MACE-MPA-0 (machine-learned potential) predicts that KNaMg2As2 (P4mm) has a single-crystal elastic constant C44 of 10.20 GPa, an isotropic Poisson ratio (VRH) of 0.266, a longitudinal wave velocity of the polycrystalline aggregate of 4.283 km s⁻¹, a speed of sound (shear waves, polycrystal) of 2.417 km s⁻¹ and a Debye temperature from elastic wave velocities of 271.9 K.